Calculated properties

complex of Ni_W and a nearby H adatom in unsupported monolayer 2H-WSe2 by r2SCAN+rVV10 (remark: a lower bound, as the guest's own compounds aren't counted; not checked against measurements) => formation energy when neutral (W-rich, with Ni from fcc Ni and H from H2 gas) 3.22 eV, formation energy when neutral (Se-rich, with Ni from fcc Ni and H from H2 gas) 1.60 eV
N_i (within the layer) in free-standing single-layer InSe by HSE06 (remark: not checked against measurements) => formation energy of the neutral defect relative to gas-phase N2 2.84 eV